At the r2SCAN+rVV10 level, trigonal CdIBr [P3m1, No. 156] shows an effective mass of electrons in the (001) plane of 0.27 m_0 and an electron effective mass along c of 0.29 m_0.